Computed values

- rhombohedral Li5Bi (R32): SevenNet-l3i5 (machine-learned potential) lowest optical phonon at the zone centre (negative if imaginary) 110.2 cm⁻¹
- trigonal BiSbI6 (P312): MACE-MPA-0+D3(BJ) (machine-learned potential) lowest optical phonon at the zone centre (negative if imaginary) 32.40 cm⁻¹
- orthorhombic BN (boron nitride) (Fmm2), sheet, 2 ML: rev-vdW-DF2 lowest optical phonon at the zone centre (negative if imaginary) -29.91 cm⁻¹
- ZrTiSi2 (P21/m): MACE-MPA-0 (machine-learned potential) lowest optical phonon at the zone centre (negative if imaginary) 132.8 cm⁻¹